Computed values

crystal  system  functional  remark  E$_{seg}$ of Ge from mid-film, negative = favorable [eV per Ge]
substrate-free Hf$_{0.5}$Zr$_{0.5}$O$_{2}$ film with a thickness of 6 cation layers, cut parallel to the (010) plane of the polar Pca21 crystal  polar axis c, Hf and Zr in alternate planes, 2×1 cell, bare, doped with 1 Ge for Hf per 53 Å² cell, dopants in the outermost cation layer  r2SCAN+rVV10  this method missed its lab check  -0.636
m-ZrO$_{2}$ (-111) slab in vacuum (P21/c, 6 cation layers)  with 2 H2O taken up on each face, doped with 1 Ge for Zr per 44 Å² cell, dopants in the second cation layer  r2SCAN+rVV10  this method missed its lab check  -0.116